First-principles data

1. monoclinic C30H18F12N6P2RhS6 [C2/m, #12]: r2SCAN+rVV10 atomic volume 11.4 Å³/atom
2. TaRu4Ga3 [I4/mmm]: r²SCAN atomic volume 14.0 Å³/atom
3. VPd5 [Cmmm]: r²SCAN atomic volume 14.7 Å³/atom
4. trigonal CeCuAsH [P-3m1, #164]: r²SCAN atomic volume 16.3 Å³/atom
5. trigonal Ra3Ir2H12 [P-3m1, #164]: r²SCAN atomic volume 14.7 Å³/atom
6. monoclinic Hf3Ni2Pt2As4 [Pm, #6]: r²SCAN atomic volume 17.0 Å³/atom
7. Gd3Rh2Cd3 [P-62m]: r²SCAN atomic volume 22.9 Å³/atom
8. orthorhombic Ba4GdSbO8 [Cmmm, #65]: r²SCAN atomic volume 17.3 Å³/atom
9. monoclinic Fe2IrBr8 [Cm, #8]: r2SCAN+U+rVV10 atomic volume 29.0 Å³/atom
10. monoclinic BaHgBe2F8 [C2/m, #12]: r²SCAN atomic volume 14.3 Å³/atom
11. CaNi4Si4 [I4/m]: r²SCAN atomic volume 14.5 Å³/atom
12. monoclinic BaY2Ni4Ga2 [C2/m, #12]: r²SCAN atomic volume 19.1 Å³/atom